First-principles data

Calculations on the gas-phase dissociative ionization e⁻ + C2H5F → CH2F + CH3⁺ + 2 e⁻ (parent molecule: fluoroethane) with B2GP-PLYP-D3(BJ)//ωB97X-D3(BJ) (remark: this method's mean absolute error is over its lab check's limit) yield a reaction threshold energy from thermochemistry at 0 K of 13.60 eV.
Calculations on Ge-substituted Pca2₁ ZrO2, 6.25% of cation sites (ε_xx = ε_yy = 0% referred to the polar phase's (001) plane, this phase's own lowest-energy orientation, one SQS realization, Zr30Ge2O64) with LDA (remark: not checked against measurements) yield a total energy difference with respect to the Pca2_1 ferroelectric film of 0.0 meV per formula unit.
With r2SCAN ΔSCF on r2SCAN+rVV10 geometries, we obtain for a surface Si atom (bonded to 4 O, and to O of the adsorbate; 1.5 Å below the adsorbate-free surface's top heavy atom) beside intact adsorbed CF3COOH on dehydrated amorphous SiO2 surface exposing strained silicon atoms and bearing 1.4 free OH groups per square nanometer (adsorbed at an areal density of 0.69/nm²) (remark: its lab check passed, but had no case like this; one small patch, and a learned potential made the glass; the surface is metastable, as it has a lower form; at best metastable, as a reacted form is lower) a Si 2p3/2 binding energy (referenced to the vacuum level of the adsorbate-free surface, calibrated to one measured line) of 109.49 eV, a XPS chemical shift of Si 2p3/2 from the substrate component of 0.68 eV, an initial-state contribution to the substrate-referenced silicon 2p3/2 binding-energy shift of 0.87 eV and a Si 2p3/2 final-state shift vs. the substrate line of -0.19 eV.
With r2SCAN on r2SCAN+rVV10 geometries, we obtain for a C atom (bonded to 3 H and O) of intact adsorbed MeOH on pristine GaAs(110) (adsorbed at an areal density of 0.74/nm²) (remark: less sure, as electrons probably drifted into a level that the hole pulls down) a Q_Bader of C (final state, incl. core-hole charge) of -0.61 e and a screening electrons gained by the adsorbate with the core hole (Bader count, which overstates charge transfer) of 0.21.
With LAK ΔSCF on r2SCAN geometries, we obtain for a hydroxyl's O at interstitial H (charge -1; with two electrons trapped on metals) in a-InGaZnO4 (cooling rate 3 K/ps) (remark: a learned potential made the glass; without the cell's charged background, about 0.2 eV higher per unit of positive charge; some sites may ionize in a larger cell; some sites aren't minima in HSE06; most sites include a lasting rearrangement of the glass; most sites are probably less stable than at charge +1) a site-averaged O 1s CLS (28 sites, site BE minus mean O BE in the defect-free film) of 1.15 eV, a XPS binding-energy shift of O 1s from the oxygen average in the defect-free film (lowest value among 28 sites) of 0.09 eV, an O 1s BE shift vs. the defect-free film's O mean (highest of 28 sites) of 2.28 eV, an average O 1s binding energy of the 3 sites bonded to 1 Ga and 1 Zn minus the average for O in the defect-free film of 1.31 eV, an average O 1s binding energy of the 3 sites bonded to 2 In and 1 Zn minus the average for O in the defect-free film of 1.47 eV and an average O 1s binding energy of the 4 sites bonded to 1 In and 1 Ga minus the average for O in the defect-free film of 1.04 eV.
With r²SCAN, we obtain for an O atom (bonded to 3 In and 1 Zn; 3.26 Å from the defect) at an O vacancy (charge 0; the missing O was bonded to 2 In and 2 Zn; nearest metals In at 1.4 Å, Zn at 1.8 Å, Zn at 2.6 Å, In at 2.6 Å and Zn at 3.1 Å) in amorphous indium gallium zinc oxide with an atomic ratio of In:Ga:Zn = 5:1:3 (remark: such values missed their lab check; a learned potential made the glass; the sign means little, as η is near 1) a ¹⁷O C_Q of 1.96 MHz and an EFG asymmetry parameter η of 0.94.
Calculations on an intermediate of the gas-phase reaction SiCl(CH3)3 + Si(NH2)4 → Si(CH3)3(NH2) + SiCl(NH2)3 (singlet, whose only reacting bonds are the old Si-N and the new Si-N; second reactant: a molecular model of an amino group; surface modeled: silicon nitride) with r2SCAN-D4//ωB97X-D3(BJ) (remark: not checked against measurements) yield a relative enthalpy ΔH at 298 K (isolated reactants taken as zero) of 3.4 kJ/mol.
Calculations on an Na atom inserted into amorphous Zn2SiO4 (E_F = (E_VBM + E_CBM)/2) with HSE06 on r2SCAN geometries (remark: not checked against measurements; a learned potential made the glass) yield a most stable charge state of 1 e.